{"compound": "amorphous InGaZnO4 (cooled at 270 K/ps)", "system": "Ga atom (bonded to 4 O at 1.82 to 1.90 Å), defect-free, quenched sample 3", "method": "r2SCAN with semicore states", "remark": "such values missed their lab check; a learned potential made the glass; the sign means little, as η is near 1", "⁷¹Ga quadrupolar coupling constant C_Q [MHz]": 12.8}
{"compound": "amorphous SiO2 with a surface OH concentration of 4.1 × 10¹⁴ cm⁻²", "system": "etch step (*O)2Si(OH)2 + H2O(g) + H2O(g) → (*O)Si(OH)3 + *OH + H2O(g) (H2O breaking the Si-O back bond, with a second H2O as the proton's relay; once the site has reacted with 1 H2O), Si center with Si-O distances of 1.61, 1.63, 1.63 and 1.63 Å before reaction, 1.63 Å bond cleaved, 1.45 nm² simulation cell", "method": "transition-state theory on r2SCAN+rVV10", "remark": "this method missed its lab check on barriers; a barrierless path may exist; one patch of a glass that a learned potential made; one site of one small amorphous model; the surface is metastable, as it has a lower form", "log10(k/s⁻¹) for barrier crossing from the adsorbed state at 25 °C": -10.8, "log10(k/s⁻¹) for barrier crossing from the adsorbed state at 250 °C": -0.9, "log10(k/s⁻¹) for barrier crossing from the adsorbed state at 600 °C": 4.4}
{"compound": "Mo(C6H6)2 on the (110) surface of molybdenum precovered with 9.1 NH species per nm²", "system": "surface cell area 1.75 nm²", "method": "RPBE//rev-vdW-DF2", "remark": "the same calculation in rev-vdW-DF2 missed its lab check on clean surfaces; the layer rearranges into a higher form than its reference, and a lower one may exist", "E_ads (negative if bound) [eV]": 0.80, "ΔE_ads relative to the clean surface (positive = weaker adsorption) [eV]": 0.97}
{"compound": "clean Ru(0001)", "system": "1,3-diisopropylimidazol-2-ylidene adsorbed, 1.01 nm² supercell", "method": "transition-state theory on r2SCAN+rVV10", "remark": "crowded by its periodic images", "Arrhenius activation energy Ea,des for desorption of the intact molecule, T = 250 °C [eV]": 3.32, "log10(ν_des / s⁻¹) for desorption of the intact molecule at 250 °C": 19.9, "lg(k_des/s⁻¹), molecular desorption, T = 150 °C": -19.7, "lg(k_des/s⁻¹), molecular desorption, T = 250 °C": -12.1, "lg(k_des/s⁻¹), molecular desorption, T = 350 °C": -7.0, "lg(k_des/s⁻¹), molecular desorption, T = 450 °C": -3.3}
{"compound": "HfO2", "space_group": "P21/c", "system": "tensile loading ∥ [100], lateral and shear stresses relaxed, baddeleyite structure, a < b < c, monoclinic angle β = 100°", "method": "PBEsol", "Cauchy stress at 11.2% tensile strain [GPa]": 26.5, "Cauchy stress at 11.9% tensile strain [GPa]": 27.7, "Cauchy stress at 12.2% tensile strain [GPa]": 28.0}
{"compound": "a free-standing (101) film of 6 cation layers cut from tetragonal (P42/nmc) HfO2", "system": "indexed on a 3.6 × 3.6 × 5.2 Å cell, bare, doped with 1 La for Hf and 1 F for O per 45 Å² cell, dopants in the second cation layer", "method": "r2SCAN on r2SCAN+rVV10 geometries", "remark": "not checked against measurements; the doped film is only metastable", "solution energy (taking up hexagonal La2O3 and HF and giving off monoclinic HfO2 and H2O) [eV per La]": -1.227, "vacuum-level offset of the doped film minus that of the undoped film (dopant-side face relative to the opposite face) [eV]": 0.41}
{"compound": "H/Si(001)-(2×1) (fully covered apart from the reacting sites)", "system": "band of the symmetric Ge-H stretch of GeH3 bonded to Si (one mode per cell) at the reacting site after the step Ge2H6(g) → GeH3* + GeH3* (at neighbouring atoms of two dimers in one row (bare Si and bare Ge)), cell area 2.4 nm²", "method": "r2SCAN+rVV10", "remark": "not checked against measurements; this method's intensities are noisy on Si and Ge, and weak ones by twofold or more; the product may have lower forms", "absolute IR intensity A per cell (E-field perpendicular to the surface) [km/mol]": 29}